Simulation summary

O at a Σ17(530)[001] STGB of bcc W, one solute atom per 0.88 nm² | RPBE (remark: the same calculation in r2SCAN missed its lab check) | energy change on moving the solute from an interstitial site in bulk W to the most stable segregation site -2.75 eV